Simulation summary

Zr dopant in an asymmetrical Σ9 [1-10] (111)/(-1-15) tilt grain boundary of FCC Cu, 1 solute atom per 1.00 nm² | r2SCAN (remark: not checked against measurements) | free-surface segregation energy from a substitutional site in bulk Cu (negative if bound) (solute left where the cleavage finds it) -0.33 eV
interfacial In at coincident Cu(111)/Ti(0001), 1 solute per 0.66 nm², 4:3 surface unit cell match, twist angle 30°, Ti strain -0.6% and -0.6% | r2SCAN (remark: not checked against measurements; an idealized interface, with no sites tried inside the Ti; the conductor would break within itself first) | free-surface segregation energy from a substitutional site in bulk Cu (negative if bound) (solute on the Ti fracture surface) -0.98 eV
cobalt at the coherent interface between copper (111) and bilayer hexagonal BN, 1 solute per 0.66 nm², 1:1 surface unit cell match, twist angle 0°, BN strain 0.7% and 0.7% | r²SCAN+rVV10 (remark: not checked against measurements; an idealized interface, with no sites tried inside the BN) | free-surface segregation energy from a substitutional site in bulk Cu (negative if bound) (solute on the Cu fracture surface) 0.01 eV
interfacial Be in the Cu(111)/N-TiN(111) coincidence interface (N-terminated TiN), 1 solute per 0.66 nm², 4:3 surface unit cell match, twist angle 30°, TiN strain -2.4% and -2.4% | r2SCAN (remark: not checked against measurements; an idealized interface, with no sites tried inside the TiN) | free-surface segregation energy from a substitutional site in bulk Cu (negative if bound) (solute on the Cu fracture surface) 0.01 eV